| Formula | Space group | Case | Method | Remark | Surface energy [J m⁻²] |
|---|---|---|---|---|---|
| NbCoP | No. 62 | (100) surface, 9.1 Å thick | r2SCAN+rVV10 | - | 3.11 |
| LaAgF4 | P4/mmm | (101) surface, 13.2 Å film | SG4 | doubtful: it includes the strain energy of another functional's geometry | 0.30 |
| Ag₂TeS₃ | No. 9 | (010) surface, 5.7 Å thick | SevenNet-0 (machine-learned potential) | - | 0.11 |
| Ti₅InBi₂ | No. 140 | (101) surface, 12.0 Å thick | HSE06 | doubtful: it includes the strain energy of another functional's geometry | 1.27 |
| TiVC | I-42d | (110) surface, 7.3 Å film | WC | doubtful: it includes the strain energy of another functional's geometry | 3.37 |
| Sc4SiPS2 | I-4m2 | (100) surface, 5.2 Å film | MACE-MPA-0 (machine-learned potential) | - | 0.71 |
| V₂ZnN | No. 166 | (112̄0) surface, 4.3 Å thick | PBEsol | - | 2.54 |
| BeZnS2 | Cm | (010) surface, 5.4 Å film | r²SCAN | - | 0.62 |
| KTlI₂ | No. 166 | (112̄0) surface, 12.3 Å thick | PBEsol | - | 0.17 |
| TaAu₂Cu | No. 99 | (110) surface, 10.1 Å thick | r²SCAN | - | 1.68 |
| TiNi₂Cu | No. 59 | (001) surface, 13.1 Å thick | r²SCAN | - | 2.21 |
| ZnMoN2 | P63/mmc | (11-20) surface, 5.8 Å film | MACE-MPA-0 (machine-learned potential) | - | 1.33 |
| Y₃Ag₂Al | No. 164 | (101̄0) surface, 8.7 Å thick | rev-vdW-DF2 | doubtful: it includes the strain energy of another functional's geometry | 1.25 |
| Fe2CoPd3 | P4/mmm | (110) surface, 5.6 Å film | HSE12s | doubtful: it includes the strain energy of another functional's geometry | 1.47 |
| HfTiNbN₃ | No. 156 | (112̄0) surface, 9.3 Å thick | r²SCAN | - | 2.54 |
| La3RhAl3Sn2 | P-62m | (10-10) surface, 12.9 Å film | optPBE-vdW | doubtful: it includes the strain energy of another functional's geometry | 0.89 |
| Zr₂AsN | No. 123 | (110) surface, 5.0 Å thick | rev-vdW-DF2 | doubtful: it includes the strain energy of another functional's geometry | 0.22 |
| MgY₂Ga₂ | No. 127 | (100) surface, 14.6 Å thick | vdW-DF3-opt2 | doubtful: it includes the strain energy of another functional's geometry | 1.46 |
| Ge₃Si₂C | No. 156 | (112̄0) surface, 7.3 Å thick | r2SCAN+rVV10 | doubtful: it includes the strain energy of another functional's geometry | 0.83 |
| Li2O | P42/mnm | (101) surface, 12.4 Å film | MACE-MPA-0 (machine-learned potential) | - | 0.84 |
| SrSnS₂ | No. 8 | (010) surface, 8.8 Å thick | MS2 | doubtful: it includes the strain energy of another functional's geometry | 0.30 |
| TaRuGe | No. 187 | (112̄0) surface, 4.3 Å thick | r2SCAN+rVV10 | doubtful: it includes the strain energy of another functional's geometry | 2.36 |
| MgY₂F₈ | No. 12 | (010) surface, 10.5 Å thick | r²SCAN | - | 0.75 |
| potassium bismuth disulfide | No. 164 | (101̄0) surface, 14.0 Å thick | HSE06 | doubtful: it includes the strain energy of another functional's geometry | 0.25 |